At the PBE0-D3(BJ)//ωB97X-D3(BJ) level, gaseous GaH2Ph (name: dihydrido(phenyl)gallium) (remark: not checked against measurements) shows a vertical ionization energy of 9.19 eV, an adiabatic ionization energy of 8.77 eV, a vertical electron affinity of 0.35 eV, an adiabatic electron affinity of 0.45 eV and an anion vertical detachment energy of 1.01 eV.

At the HSE06 ΔSCF on r2SCAN geometries level, Zn at an interstitial site (Zn_i) in zinc blende SiGe (F-43m, No. 216) (an ordered alloy, charge 0, atom: Ge with 4 Si at 2.39 to 2.46 Å and 1 Zn at 2.82 Å, 2.8 Å from the defect) (remark: such values missed their lab check; one k-point can split like atoms by about 0.3 eV) shows a core-level Ge 2p binding-energy shift (relative to the perfect crystal) of 0.06 eV.

At the rev-vdW-DF2 level, Sc(acac)2 adsorbed on Sc/Si-terminated ScSi(010) (axes c < a < b) (acac: acetylacetonate) (remark: this method missed its lab check; the program warned about an electronic state) shows a formation energy (against Sc(s), CH4(g), H2O(g) and H2(g)) of 1.64 eV.

At the r2SCAN+rVV10 + transition-state theory with a kT/h prefactor level, O-vacancy defect near the interface between GeO2 and Ge(001) (0.6 Å into the amorphous GeO2 from interface 1, total charge 0, reaction: Ge-Ge + HF → Ge-F + H-Ge) (remark: one path at one site in one model; the bonds that change differ from those named; may include a change elsewhere in the stack; not checked against measurements) shows a log10 of the zero-point-corrected forward rate per second (at 125 °C) of 1.3 and a log10 of the zero-point-corrected forward rate per second (at 400 °C) of 6.3.

At the scalar-relativistic PBE0 level, an isolated pair of neutral H and Na atoms (lowest electronic state found, relative to the separate atoms) (remark: not checked against measurements) shows an interaction energy (0.05 Å apart) of 2338.4 eV, an interaction energy (0.07 Å apart) of 1510.3 eV, an interaction energy (0.1 Å apart) of 919.5 eV, an interaction energy (0.125 Å apart) of 656.6 eV, an interaction energy (0.15 Å apart) of 487.7 eV and an interaction energy (0.2 Å apart) of 288.9 eV.

According to PBEsol on HSE06 geometries, interstitial O (charge -2; 0.6 Å into the amorphous SiO2 from the interface; nearest its centre are O at 0.0 Å, Si at 1.6 Å and Hf at 2.1 Å) in a stack of orthorhombic HfO2(100)/amorphous SiO2 stack (remark: atoms' shifts narrowly missed their lab check; one small model of the interface) has an initial-state Si 2p binding-energy shift caused by the defect (one atom 1.6 Å from the defect's centre) of -1.51 eV, an initial-state Hf 4f binding-energy shift caused by the defect (one atom 2.1 Å from the defect's centre) of -0.74 eV, an initial-state O 1s binding-energy shift caused by the defect (one atom 2.4 Å from the defect's centre) of -1.14 eV, an initial-state O 1s binding-energy shift caused by the defect (one atom 2.6 Å from the defect's centre, the lower in value of 2 sorts there) of -1.06 eV, an initial-state O 1s binding-energy shift caused by the defect (one atom 2.6 Å from the defect's centre, the higher in value of 2 sorts there) of -0.55 eV and an initial-state O 1s binding-energy shift caused by the defect (one atom 2.7 Å from the defect's centre) of -0.62 eV.

At the optB88-vdW//r2SCAN+rVV10 level, the reaction SiMe3(NMe2) → SiMe3* + NMe2* (opening one of the surface's Si-O bonds; SiMe3(NMe2) = (dimethylamino)trimethylsilane) on α-cristobalite SiO2(101) with 4.9 Cl per nm² (1.63 nm² cell) (remark: r2SCAN+rVV10 missed its lab check on barriers) shows an activation barrier (from the adsorbed state) of 2.79 eV and a transition-state energy (relative to the separated reactants) of 2.21 eV.

According to harmonic transition-state theory on RPBE//rev-vdW-DF2, the reaction Zn(N(CH3)2)(C2H5)* → Zn(C2H5)* + N(CH3)2* on Mo(110) (remark: only an estimate, as no saddle converged) has a log10 of the forward rate constant in s⁻¹ (200 °C) of 9.7, a log10 of the forward rate constant in s⁻¹ (300 °C) of 10.1, a log10 of the forward rate constant in s⁻¹ (400 °C) of 10.4, a log10 of the backward rate constant in s⁻¹ (300 °C, per site at unit coverages) of 6.4 and a log10 of the reaction probability per collision from the gas (300 °C) of 0.0.

At the r2SCAN+rVV10 with HSE06 band edges level, a F atom occupying a Se lattice site (F_Se) in Ge4 S1 Se3 (P-1, No. 2) (an ordered alloy, on the 2i site with 3 Ge neighbours at a mean 2.57 Å) (remark: this method missed its lab check) shows a transition level above valence band (+1/-1) of 0.84 eV and a transition level below conduction band (+1/-1) of 0.62 eV.

At the LDA on r2SCAN geometries level, the I2 stacking fault on (0001) in aluminum nitride (AlN) (P63mc, No. 186) shows a fault energy of 202 mJ/m².

According to B2GP-PLYP-D3(BJ)//ωB97X-D3(BJ), the gas-phase dissociative ionization e⁻ + Mg(OH)(OiPr) → Mg(OH)⁺ + OiPr + 2 e⁻ (remark: not checked against measurements) has a thermochemical threshold energy at 0 K of 11.58 eV.

According to r2SCAN, a vacancy–N defect pair (V_O–N_O) in IGZO (InGaZnO4) (P2/m, No. 10) (Ga and Zn ordered in rows, charge +1, Cs symmetry) has a mean distance from N to 2 Ga neighbours (for the defect's N) of 1.878 Å and a net spin moment of 0 μB.

According to r2SCAN+rVV10, the 180° domain wall on (110) in polar orthorhombic (Pca21) Hf0.5Zr0.5O2 (with the tetragonal pattern reversed and the polar layers in register, cations ordered in planes that alternate along a) (remark: not checked against measurements) has a wall energy of 146.1 mJ/m², a barrier for the whole wall to move one step (with oxygen crossing the cation plane) of 63.9 mJ/m², a change in polarization across the wall (with oxygen crossing the cation plane) of 134.2 μC/cm² and an expansion across the wall of -7 pm.

At the r2SCAN+rVV10 level, a full inhibitor layer of butanal (bound by butanal → C4H8O*) on Cu2O(100) with 5.6 bridging OH per nm² (a model of copper's native oxide) (1.43 nm² cell, 5.6 molecules per nm²) (remark: sensitive to the site; this layer may not form) shows a mean length of the C-O bonds to the surface of 1.45 Å, a mean length of the O-Cu bonds to the surface of 1.90 Å, a mean Bader charge of a molecule's largest adsorbed fragment of -0.10 e and a change in the cell's dipole moment from the uninhibited surface (positive if its positive end points outward) of 0.12 e Å.

According to PBEsol on HSE06 geometries, an In vacancy (V_In) in cubic indium(III) oxide (charge -2, spin 1/2, on the In site with 6 O at a mean 2.19 Å, about C1 symmetry, nucleus: O with 3 In at 2.09 to 2.15 Å, 3.04 Å from the atom with the most spin) (remark: this charge is never the stable one) has an isotropic ¹⁷O hyperfine coupling a of -12.3 MHz, an axial ¹⁷O hyperfine coupling b (A∥ = a + 2b) of -21.7 MHz, a quadrupole coupling eQVzz/h of ¹⁷O of 1.11 MHz and a net spin on the atom (in its Voronoi cell) of 0.147 electrons.

At the harmonic transition-state theory on rev-vdW-DF2 level, C-N bond scission in adsorbed CN to give C* + N* on Si/Ti-terminated Ti5Si3(0001) (remark: this method missed its lab check on barriers; the program warned about an electronic state; a lower minimum than the products' lies just after the saddle) shows a log10 of the backward rate constant in s⁻¹ (300 °C, per site at unit coverages) of -12.4.